Simulation summary

| crystal | space group | system | functional | result |
|---|---|---|---|---|
| BST 50/50 | P4/mmm | +3% shear, axes [110] and [001] | PBEsol | energy relative to the unstrained cell 3.669 meV/atom; shear stress 3.319 GPa |
| Ta3Mo2CrN6 | P3m1 | (0001) plane strained biaxially by +1%, remaining dimensions unchanged | MACE-MPA-0 (machine-learned potential) | energy relative to the unstrained cell 4.983 meV/atom; mean in-plane stress, positive in tension 7.528 GPa |
| La2MnSb4 | P-4m2 | +1.8% shear, axes [100] and [001] | PET-OMat-S (machine-learned potential) | energy relative to the unstrained cell 0.922 meV/atom; shear stress 0.545 GPa |
| Zr4CN3 | Pm-3m | under biaxial strain of +2.4% in the (001) plane | PET-MAD-S 1.6 (machine-learned potential) | energy relative to the unstrained cell 21.93 meV/atom; mean in-plane stress, positive in tension 11.29 GPa |
| hcp La | P63/mmc | +2% biaxial strain in the (0001) plane | PET-OMat-S (machine-learned potential) | energy relative to the unstrained cell 3.075 meV/atom; mean in-plane stress, positive in tension 0.614 GPa |
| FeCo9 | Amm2 | -3% uniaxial strain along [010] | PET-OMat-S (machine-learned potential) | energy relative to the unstrained cell 8.148 meV/atom; uniaxial stress, positive in tension -8.387 GPa |
| Ag3Cu3Sn2 | Pmm2 | (001) plane strained biaxially by +2%, remaining dimensions unchanged | PET-OMAD-S (machine-learned potential) | energy relative to the unstrained cell 7.964 meV/atom; mean in-plane stress, positive in tension 3.820 GPa |
| β-HfMo2O8 | C2/c | +2% biaxial strain in the (001) plane | SevenNet-0 (machine-learned potential) | energy relative to the unstrained cell 4.972 meV/atom; mean in-plane stress, positive in tension 2.843 GPa |